Computed values

low-density a-InGaZnO$_{4}$ (ρ = 5.53 g/cm³), O atom (bonded to 2 In and 1 Zn; to 3 In and 1 Zn without the defect; 2.66 Å from the defect) at an O vacancy holding one H (charge +1; as H on metal; the missing O was bonded to 4 In; nearest metals In at 2.2 Å, In at 2.3 Å, In at 2.5 Å, In at 2.5 Å and Ga at 3.5 Å) / r²SCAN (remark: such values missed their lab check; a learned potential made the glass) / ¹⁷O quadrupolar coupling constant C_Q: 4.61 MHz / EFG asymmetry parameter η: 0.55
MoO$_{2}$Cl$_{2}$(a) → MoO$_{2}$Cl(a) + Cl(a) on the Si-terminated (112) face of the tetragonal polymorph of MoSi$_{2}$ / harmonic transition-state theory on rev-vdW-DF2 (remark: this method missed its lab check on barriers; the surface itself rearranges) / log10 of the reverse reaction rate per site in s⁻¹ at unit coverages and 300 °C: 1.4
surface decomposition of Mo(CO)* to Mo* + CO* over Mo(321) / rev-vdW-DF2 / Mo-C bond length in the transition state (breaking bond): 2.79 Å / abs(ν$_{imag}$) at the TS, rigid slab: 56 cm-1 / Q$_{ads}$^TS (Bader, net): -0.55 e / zero-point energy correction to the forward activation energy: 0.02 eV
NiAl (space group #221), vacancy-mediated migration of Si, substitutional on the Al site, paired with an Al vacancy, chemical potentials limited by the elemental phases or spontaneous vacancy formation, competing compounds neglected / PBEsol on r²SCAN geometries (remark: the same calculation in r2SCAN missed its lab check; an upper bound; diffusion in real samples may be far faster) / E$_{a}$ for diffusion, equilibrium c$_{v}$, Ni-rich: 2.71 eV / E$_{a}$ for diffusion, equilibrium c$_{v}$, Al-rich: 3.83 eV
bare Cu(111) surface, (cyclopentadienyl)tris(dimethylamido)hafnium adsorbed on a full inhibitor layer of ethanethiol (bound by EtSH → C2H5S* + ½ H2; 6.1 per nm²), less one molecule per cell,, 1.48 nm² supercell, gas pressure 10 Pa / transition-state theory on r²SCAN+rVV10 (remark: not checked against measurements; with estimated vibrations) / base-10 logarithm of the equilibrium fractional coverage of the intact adsorbate at 250 °C, without reactions: -8.6
gas-phase dissociative ionization e⁻ + HfBr(NMe2)3 → Hf(NMe2)3 + Br⁺ + 2 e⁻ / PBE0-D3(BJ)//ωB97X-D3(BJ) (remark: not checked against measurements) / 0 K thermochemical limit for the reaction: 16.73 eV
the gas-phase dissociative electron attachment e⁻ + AlH(SMe) → Al(SMe)⁻ + H / B2GP-PLYP-D3(BJ)//ωB97X-D3(BJ) (remark: not checked against measurements) / 0 K thermochemical limit for the reaction: 1.46 eV
gaseous Zr(CH2tBu)Cl3, name: trichloro(neopentyl)zirconium / binary-encounter-Bethe (BEB) theory on Hartree-Fock orbitals with an ωB97M-V threshold (remark: not checked against measurements; Hartree-Fock's electronic state may differ from DFT's) / maximum total electron-impact ionization cross section: 25.3 Å² / electron ionization (EI) cross-section peak energy: 74 eV
gas-phase reaction PtF4 → PtF3 + F / CCSD(T)//PBE0-D3(BJ) (remark: not checked against measurements; spin-orbit coupling is treated only roughly; the program warned about an electronic state) / DH_298 (bond dissociation enthalpy): 244.5 kJ/mol
clean α-Al$_{2}$O$_{3}$(0001), F atom (bonded to Si, and to Al of the surface; F-Si 1.74 Å, F-surface Al 1.84 Å) of intact adsorbed SiF4, coverage = 0.73/nm2 / PBEsol ΔSCF on r²SCAN+rVV10 geometries (remark: its lab check passed, but had no case like this; partly dissociated, with a bond stretched by over 18%; a bond of the surface opens) / binding energy E$_{b}$ of the fluorine 1s level with respect to the vacuum level of the surface without adsorbates (calibrated to one measured line): 692.66 eV
bare a-HfO$_{2}$, etch step *HfF3 + HF(g) → *HfF3-F + H (on 1 O) (HF splitting its H-F bond; once the site has reacted with 3 HF), simulation cell with a 1.19 nm² cross-section parallel to the surface / ωB97M-V//r²SCAN+rVV10 (remark: not checked against measurements; a higher saddle may lie on the way; a lower path may exist; one patch of a glass that a learned potential made) / activation energy E$_{a}$, referenced to the adsorbed state: 1.46 eV / energy of the transition state relative to the isolated reactants: 0.22 eV
amorphous In-Ga oxide (In:Ga = 1:2), O atom (bonded to 3 Ga; 3.08 Å from the defect) at an O vacancy (charge +2; the missing O was bonded to 1 In and 2 Ga; nearest metals Ga at 1.8 Å, Ga at 2.2 Å, In at 2.7 Å, Ga at 3.5 Å and Ga at 3.5 Å) / HSE06 on r²SCAN geometries (remark: such values missed their lab check; a learned potential made the glass; includes a lasting rearrangement of the glass) / ¹⁷O quadrupolar coupling constant C_Q: 4.97 MHz
HfOsSi (space group #189) / r²SCAN (remark: not checked against measurements; the lattice has imaginary phonons at 295 K in one or more functionals) / Hf s-state weight in the summed PDOS at E$_{F}$: 2 % / Hf-p fraction of the projected DOS at the Fermi energy: 1 % / Hf d contribution to the projected density of states at the Fermi level: 36 % / Os s-state weight in the summed PDOS at E$_{F}$: 1 % / Os-p fraction of the projected DOS at the Fermi energy: 3 % / Os d contribution to the projected density of states at the Fermi level: 40 %
surface-fluorinated bixbyite Y$_{2}$O$_{3}$(111) (F coverage: 3.1 atoms/nm²), reaction YCl2* + F* + SiCl4(g) → YCl3* + SiFCl3(g) at a top Y atom (originally bonded to 3 O and 3 F), simulation cell with a 1.94 nm² cross-section parallel to the surface / rev-vdW-DF2//r²SCAN+rVV10 (remark: not checked against measurements; a state may be metastable) / energy change on ligand uptake: -0.34 eV
gas-phase reaction Si(CH3)3(N(CH3)2) + cyclo[OSiH2OSiH2] → Si(CH3)3(OSiH2OSiH2N(CH3)2), second reactant: a molecular model of a siloxane ring of two Si; surface modeled: silica / transition-state theory with Eckart tunneling on ωB97M-V//ωB97X-D3(BJ) (remark: not checked against measurements; overstated, as the saddle lies below the reactants) / log₁₀ of the rate coefficient in cm³ molecule⁻¹ s⁻¹ at 100 °C in the high-pressure limit: -17.5 / log₁₀ of the rate coefficient in cm³ molecule⁻¹ s⁻¹ at 200 °C in the high-pressure limit: -17.3 / log₁₀ of the rate coefficient in cm³ molecule⁻¹ s⁻¹ at 300 °C in the high-pressure limit: -17.1 / log₁₀ of the rate coefficient in cm³ molecule⁻¹ s⁻¹ at 400 °C in the high-pressure limit: -16.9
near-interfacial V_O defect containing 2 added F atoms, a-Al$_{2}$O$_{3}$ on a-InGaZn$_{4}$O$_{7}$, 0.4 angstroms inside the Al$_{2}$O$_{3}$ (amorphous) from interface 2 / HSE (remark: one site in one model; shallow levels aren't counted) / most stable charge state over the full E$_{F}$ range of the a-InGaZn$_{4}$O$_{7}$ bandgap: 0.00 e
rock-salt NbC (space group #225), r²SCAN geometry / r²SCAN + SOC / resistivity–mean free path product, constant-λ approximation: 7.16 ×10⁻¹⁶ Ω m²
bare W(110) surface, reaction HfCl4 → HfCl4* (between the inhibitors) at a full inhibitor layer of (dimethylamino)trimethylsilane (bound by SiMe3(NMe2) → SiC5H14N* + ½ H2; 2.0 per nm²), 1.48 nm² supercell, gas pressure 10 Pa / transition-state theory on rev-vdW-DF2//r²SCAN+rVV10 (remark: not checked against measurements; from a constrained structure, not a true saddle; the inhibitors move aside, over an unknown barrier; the top may be a constrained point on the way into the layer; with estimated vibrations) / log10 of the site-normalized net reaction rate in s⁻¹ at 150 °C, with competing channels neglected: -3.5 / log10 of the site-normalized net reaction rate in s⁻¹ at 250 °C, with competing channels neglected: -2.9 / log10 of the site-normalized net reaction rate in s⁻¹ at 350 °C, with competing channels neglected: -3.1
amorphous indium gallium oxide (1:5 In:Ga) with one O replaced by Cl, at the oxygen site whose three bonds to gallium measured 1.83, 1.95 and 1.95 Å before defect formation / HSE (remark: a learned potential made the glass; not checked against measurements; one site in one model) / (+/−) level's depth below the conduction band minimum: -0.50 eV
O-enriched Mo(110)/a-Al$_{2}$O$_{3}$/Mo(110) stack (+6.2 O/nm²), interface #2 / r²SCAN (remark: one small model of the interface) / number of Mo-O bonds per unit area across the electrode/oxide interface: 24.9 per nm² / average Mo-O bond length across the metal gate/oxide interface: 2.15 Å
pristine AlN (10-10) facet, surface Al atom (bonded to 3 N, and to S of the adsorbate; level with the adsorbate-free surface's top heavy atom; Al-N 1.80 to 1.92 Å, Al-adsorbate S 2.54 Å) beside reacted EtSH (split into C2H5S (on Al) and H (on N)), coverage = 1.08/nm2 / r²SCAN on r²SCAN+rVV10 geometries (remark: other products may be lower) / Bader atomic charge q(Al) in the electronic ground state: 2.36 e / Bader charge of Al with the core hole (hole charge included): 2.44 e
bare Pt(111) surface, (dimethylamino)trimethylsilane adsorbed, cell footprint 1.07 nm² / r²SCAN+rVV10 (remark: its electronic state is in doubt) / difference in cell dipole moment, after minus before adsorption (positive if its positive end points outward): 0.95 e Å / change in work function upon adsorption: -1.61 eV / zero-point energy correction to the adsorption energy: 0.01 eV / harmonic ΔS of adsorption at 250 °C and 1 bar: -202 J/(mol K)
the gas-phase dissociative electron attachment e⁻ + MgCp(NCO) → Mg(NCO)⁻ + Cp / ωB97M-V//ωB97X-D3(BJ) (remark: not checked against measurements) / 0 K thermochemical limit for the reaction: 1.97 eV
diamond-cubic Ge (space group Fd-3m), La on Ge's site / HSE (remark: an unsure finite-size correction; spin-orbit coupling matters here, and is left out; less sure for a partly filled d or f shell; this method missed its lab check) / (+/−) level relative to the valence band maximum: 0.40 eV / (+/−) level's depth below the conduction band minimum: 0.36 eV
aqueous reaction H13FSi9 (SMILES F[Si]12[SiH2][SiH]3[SiH2][SiH]([SiH2][SiH]1[SiH2]3)[SiH2]2) + H2O → H15FOSi9 (SMILES O[Si]1(F)[SiH2][SiH]2[SiH2][SiH]([SiH3])[SiH2][SiH]1[SiH2]2), 1 M in pure H2O, no dissociation, no explicit solvent waters / DLPNO-CCSD(T)/CBS//B3LYP-D4 plus ωB97M-V/SMD solvation (remark: checked against only a few measurements) / ΔG$_{rxn}$ at 25 °C: -64.4 kJ/mol
Rh/TaN/Rh via interface, fcc Rh(111) on both sides, with 11 atomic planes of Ta-terminated rock-salt TaN(111), stack listed bottom to top, 4:3:4 surface unit cells, maximum strain 0.1%, twist between close-packed rows of successive crystals 30° then 30°, leads twinned / RPBE (remark: the same calculation in r2SCAN missed its lab check; an idealized interface; a lower structure may exist) / adhesion energy between the TaN and the upper Rh: 5.13 J/m2
gas-phase dissociation AlH2(tBu)⁻ → AlH(tBu) + H⁻ / ωB97M-V//ωB97X-D3(BJ) (remark: not checked against measurements) / 0 K dissociation energy: 3.11 eV
fcc Al symmetric tilt Σ5 (310)/[001] GB with Mg solute, substitutional at the most compressed Al site, one solute per 1.01 nm² / r²SCAN (remark: this method missed its lab check) / energy of the segregated solute minus that of the solute on a substitutional site in bulk Al: 0.01 eV
interstitial F at the coincidence interface of tetragonal MoSi2(110) with β-Si3N4(0001), most stable site, solute coverage 1 atom per 0.53 nm², 3:1 coincidence cell, 29.9° rotation, Si$_{3}$N$_{4}$ strained 3.1% and 2.8% / r²SCAN (remark: an idealized interface, with no sites tried inside the Si3N4) / solute-to-nearest-Si distance for the F solute: 1.65 Å / solute-to-nearest-Mo distance for the F solute: 2.01 Å / Q$_{Bader}$(F solute): -0.88 e / atomic volume of the F solute (Voronoi): 12.5 Å^3
sinoite (Si$_{2}$N$_{2}$O), $\mathrm{V_{O}}$–$\mathrm{H_{i}}$ complex, charge -2, spin 1/2, about C1 symmetry, nucleus: Si with 1 O at 1.64 Å and 3 N at 1.70 to 1.74 Å, 4.66 Å from the atom with the most spin / HSE / N↑ − N↓ in the atom's Voronoi cell: 0.013 electrons / PAW-sphere s spin population of the atom: 0.003 electrons / site-projected net spin of p character (PAW sphere): 0.004 electrons / d-projected spin magnetization within the atom's PAW sphere: 0.002 electrons
β-Si$_{3}$N$_{4}$(0001) covered with NH$_{2}$ (6.0 nm⁻²) and NH (6.0 nm⁻²), recoil ejection of Si(NH2) from the surface, 22.62 eV center-of-mass recoil of Si(NH$_{2}$) along the outward normal, with its Si atom 2.27 Å below the highest atom and 3 Si-N bonds to the substrate, cell area 1.50 nm², T = 0 K, one trajectory / r²SCAN molecular dynamics / change in potential energy ΔU at t = 5.4 fs: 2.30 eV / change in potential energy ΔU at t = 10.84 fs: 5.91 eV / change in potential energy ΔU at t = 17.65 fs: 9.71 eV / change in potential energy ΔU at t = 25.56 fs: 12.24 eV / change in potential energy ΔU at t = 35.01 fs: 14.28 eV / change in potential energy ΔU at t = 45.03 fs: 14.96 eV
C_In in free-standing monolayer InSe / r²SCAN+rVV10 (remark: a lower bound, as the guest's own compounds aren't counted; not checked against measurements) / E$_{form}$ (neutral), In-rich, C from graphite: 5.17 eV / E$_{form}$ (neutral), Se-rich, C from graphite: 3.97 eV